First-principles data

With PBEsol on HSE06 geometries, we obtain for the complex formed by a N-for-O substitution and a Si-for-In substitution in bixbyite In$_2$O$_3$ [No. 206] (charge +1, spin 1/2, on the In site with 6 O at a mean 2.19 Å, about C1 symmetry, nucleus: In with 1 N at 2.12 Å and 4 O at 2.17 to 2.22 Å, 2.12 Å from the atom with the most spin) (remark: this charge is never the stable one; the sign means little, as η is near 1) a quadrupole coupling eQVzz/h of ¹¹⁵In of 289 MHz.
With HSE06, we obtain for the complex formed by a W-for-In substitution and an In monovacancy in monoclinic Ga1 In1 O4 Zn1 [No. 10] (Ga and Zn ordered in rows, charge +2, spin 1, on the In site with 6 O at a mean 2.19 Å and the In site with 6 O at a mean 2.19 Å, about C2 symmetry, nucleus: In with 6 O at 2.13 to 2.21 Å, 2.19 Å from the atom with the most spin) a quadrupole coupling eQVzz/h of ¹¹⁵In of 153 MHz, a field-gradient asymmetry η of 0.05, a net spin on the atom (in its Voronoi cell) of -0.009 electrons, a net s spin on the atom (in its PAW sphere) of -0.008 electrons, a net p spin on the atom (in its PAW sphere) of -0.012 electrons and a net d spin on the atom (in its PAW sphere) of 0.002 electrons.